Calculated properties

Pb4MgSe4S (Immm)
functional: r²SCAN
remark: doubtful: the cell and its end members may not have kept one structure
energy of mixing from MgPb4S5 and MgPb4Se5 in the Immm structure: 1.474 meV/atom